DFT results

We ran DFT-r2SCAN on an O atom (bonded to 3 In and 1 Ga; 3.61 Å from the defect) at interstitial H (charge -1; as a hydroxyl; nearest metals Zn at 2.5 Å, Zn at 2.6 Å, Ga at 2.7 Å, Zn at 2.8 Å and Ga at 3.2 Å) in a-InGaZnO4 (cooling rate 3 K/ps) (remark: such values missed their lab check; a learned potential made the glass; metals trap two of the electrons, and in HSE06 such forms are almost never as stable as charge +1; includes a lasting rearrangement of the glass) and found that its ¹⁷O quadrupole coupling C_Q (eQV_zz/h) is -2.15 MHz and its electric field gradient asymmetry parameter is 0.70.